Simulation summary

- dangling bond on an N atom bonded to two Si, near the Si3N4–Si(001) interface, distance from interface 2 into the amorphous Si3N4: 4.2 Å: TASK (remark: one site in one model; shallow levels aren't counted) stable charge across the gap of Si -1 e
- dissociative electron attachment to gas-phase Pt(OAc)2 yielding rearranged Pt(OAc)⁻ and OAc: r2SCAN-D4//ωB97X-D3(BJ) (remark: not checked against measurements) thermochemical threshold energy at 0 K 2.56 eV
- ZnO:Ti (P63mc, [Ti] = 2.6×10²¹ cm⁻³, 6.25% of Zn sites), periodically repeated neutral dopants, lattice constants fixed at the undoped r2SCAN values, no SOC: r2SCAN meta-GGA (remark: the same calculation in HSE06 missed its lab check) optical effective mass along c (undoped host with as many electrons in rigid bands) 0.570 m_e, optical effective mass perpendicular to c (undoped host with as many electrons in rigid bands) 0.592 m_e
- monoclinic HfO2(001) film with Ti3AlC(001) top and bottom electrodes, added O atom (bonded to 1 Al at 1.83 Å and 4 Ti at 2.03 to 2.06 Å; 4.1 Å into the electrode from the electrode's outer plane) at interstitial O (4.1 Å into the electrode from the electrode's outer plane) in a stack: r2SCAN meta-GGA (remark: one small model of the interface; the stack's own moments are left out) Bader charge of O (ground state) -1.63 e
- β-Si3N4(0001) with 6.0 NH2 and 6.0 NH per nm², adsorbed product of the step Ru(chd)(CO)3 → Ru(chd)(CO)2* + CO (chd = 1,3-cyclohexadiene), coverage 0.67 per nm²: r2SCAN on r2SCAN+rVV10 geometries (remark: the product may have lower forms) shift of the vacuum level by the adsorbate (relative to the adsorbate-free surface) 0.64 eV
- MoClI + Cl channel of gas-phase MoCl2I dissociation: r2SCAN-D4//ωB97X-D3(BJ) (remark: not checked against measurements) bond dissociation energy at 0 K 4.01 eV
- SiCl2F adsorbed on Si-terminated IrSi(011) (axes b < a < c): rev-vdW-DF2 (remark: some starts fell apart, so it may be short-lived) net Bader charge on the adsorbate 0.12 e, work function change on adsorption (one adsorbate per 1.57 nm²) 0.11 eV, highest harmonic wavenumber of the adsorbate 837 cm-1
- c-BAs, substitutional Si on the B site (Si(B)), in the q = +1 charge state: DFT (PBEsol) on-site force constant of Si (in any direction) 18.9 eV/Å²
- isolated neutral Xe–W diatomic system, most stable electronic state found: scalar-relativistic r2SCAN highest occupied orbital energy (1.5 Å apart) -4.35 eV, highest occupied orbital energy (1.6 Å apart) -4.29 eV, highest occupied orbital energy (1.8 Å apart) -4.10 eV, highest occupied orbital energy (2 Å apart) -3.76 eV, highest occupied orbital energy (2.2 Å apart) -3.14 eV, highest occupied orbital energy (2.4 Å apart) -3.34 eV
- N dangling bond (backed by three Ga) with O in place of the N near the interface of Al2O3 on GaN(0001), 1.3 Å into the GaN from its (000-1) nitrogen-face interface with Al2O3 (interface 2): HISS (remark: one site in one model; not checked against measurements) passivation reaction energy (negative if exothermic) exchanging atoms with O2 molecules and N2 molecules (Fermi level at mid-gap of GaN) -4.25 eV
- dimer-reconstructed Ge(100)-(2×1) surface with each dimer atom capped by one Cl, etch step (*Ge)2GeCl2 + HCl(g) → (*Ge)GeCl3 + *GeH (HCl breaking the Ge-Ge back bond; once the site has reacted with 1 Cl2), surface area of 1.28 nm² per cell: HSE06-D3(BJ)//r2SCAN+rVV10 with a ωB97M-V cluster correction (remark: r2SCAN+rVV10 missed its lab check on barriers; a lower path may exist; includes the strain of a crowded layer) activation barrier (from the adsorbed state) 1.24 eV, transition-state energy (relative to the separated reactants) 1.09 eV, reverse barrier 1.69 eV, overall barrier (largest rise from any state to a later one) 1.24 eV
- WPt2 (space group Immm), crystal structure from r²SCAN, cell edges a, b, c in order of increasing length: r2SCAN + SOC ballistic conductance per area (across the (111) plane) 0.992 ×10¹⁵ S/m²